Computed values

Formula, Symmetry, Method, Interband ε2 (0.5 eV), Interband ε2 (0.75 eV), Interband ε2 (1 eV), Interband ε2 (1.25 eV), Interband ε2 (1.5 eV), Interband ε2 (2 eV)
VCoNi2, P4/mmm, r²SCAN, 54, 48, 51, 57, 48, 42